With rev-vdW-DF2, we obtain for the band of the rock of CH3 bonded to Si (the highest in wavenumber of 3 such; 3 modes per cell) at the reacting site after the step SiMe3(NMe2) → SiMe3* + NMe2* on bare Cu(111) (0.9 nm² cell) (remark: not checked against measurements; the product may have lower forms) an integrated IR absorption intensity per cell, polarised along the surface normal of 37 km/mol.
Calculations on an O atom (neighbours Zn at 1.96 Å (which has 4 O), Zn at 1.97 Å (4 O), Ga at 2.01 Å (5 O), In at 2.13 Å (5 O)) in non-crystalline In–Ga–Zn oxide with [In]:[Ga]:[Zn] = 1:3:6 (pristine, quenched model 5, 1 eV broadening, energies calibrated against the measured ZnO peak) with LAK with a full core hole on r²SCAN geometries (remark: such values missed their lab check; a learned potential made the glass) yield an O K-edge XANES onset energy at σ = 0.25 Mb of 532.09 eV, an O K-edge absorption centroid position in the 528–548 eV window of 538.87 eV, a location of the 1st of 5 maxima in the O K-edge absorption cross-section of 534.0 eV, a position of the 2nd of 5 oxygen K-edge absorption peaks of 538.2 eV, an energy position of peak 3 of 5 in the O K-edge absorption spectrum of 539.8 eV and a 4th peak energy in O K-XANES (of 5 peaks) of 542.1 eV.
Calculations on a (001)-oriented ferroelectric PbZr$_{0.5}$Ti$_{0.5}$O$_3$ film (P4mm) sandwiched between short-circuited cobalt-terminated CoAl(001) electrodes (16 cation planes thick, ending in (Zr,Ti)O2 below and PbO above, ordered alloy, CsCl-type CoAl strained to fit the film, abrupt single-domain model, at the bottom electrode) with RPBE on r²SCAN+rVV10 geometries (remark: the same calculation in r2SCAN+rVV10 missed its lab check; sensitive to spin; a band edge may be pinned at the Fermi level; a band edge is near the Fermi level in r2SCAN+rVV10, so carriers may spill into the film; includes any change in the interface's bonding) yield a Φ$_n$(P away from electrode) − Φ$_n$(P toward electrode) of 1.15 eV.
Calculations on an O atom (bonded to 3 Ga; 2.95 Å from the defect) at an O vacancy (charge 0; the missing O was bonded to 1 In and 3 Ga; nearest metals Ga at 1.6 Å, Ga at 1.7 Å, Ga at 2.3 Å, In at 2.7 Å and Ga at 3.2 Å) in amorphous indium-gallium oxide (1:2 In:Ga) with LAK on r²SCAN geometries (remark: such values missed their lab check; a learned potential made the glass) yield a nuclear quadrupole coupling constant C_Q of ¹⁷O of 5.24 MHz.